- LiPbUS4 (space group No. 74): r2SCAN effective mass of holes in the c direction 0.69 mₑ, mh* (∥ a) 0.92 mₑ, effective hole mass parallel to b 5.0 mₑ
- Cs5NbO4F2 (space group Amm2): r2SCAN+rVV10 mh* (∥ a) 1.7 mₑ, effective hole mass parallel to b 28 mₑ
- EuCN2 (space group No. 62): r2SCAN effective mass of holes in the c direction 4.5 mₑ, effective hole mass parallel to b 7.6 mₑ, mh* (∥ a) 32 mₑ
- Na2CuO2 (space group No. 71): r2SCAN effective mass of holes in the c direction 3.8 mₑ, mh* (∥ a) 27 mₑ, effective hole mass parallel to b 37 mₑ
- BaBi15Ti12O48 (space group No. 1): r2SCAN hole effective mass at 2° from the normal to the ac plane 1.3 mₑ, hole band mass in a direction inclined at 2° to [100] 4.1 mₑ
- LaAcPa2O8 (space group No. 119): r2SCAN in-plane (ab) hole effective mass 0.99 mₑ, effective mass of holes in the c direction 6.9 mₑ
- BaN2Br2 (space group P-3m1): r2SCAN+rVV10 in-plane (ab) hole effective mass 8.3 mₑ, effective mass of holes in the c direction 10 mₑ
- C12H11ClN4O4 (space group P-1): r2SCAN+rVV10 hole band mass in a direction inclined at 3° to [100] 5.2 mₑ, effective hole mass parallel to b 45 mₑ
- Na3Cr3MoO8 (space group No. 12): r2SCAN+U effective hole mass parallel to b 12 mₑ, hole band mass in a direction inclined at 17° to [100] 21 mₑ
- Tl2Zr(BO3)2 (space group No. 166): r2SCAN+rVV10 in-plane (ab) hole effective mass 1.5 mₑ, effective mass of holes in the c direction 9.4 mₑ
- Ta2VF12 (space group No. 2): r2SCAN+U+rVV10 m*h (7° off [1−10]) 14 mₑ
- YCuS2 (space group No. 166): r2SCAN+rVV10 in-plane (ab) hole effective mass 0.95 mₑ, effective mass of holes in the c direction 0.51 mₑ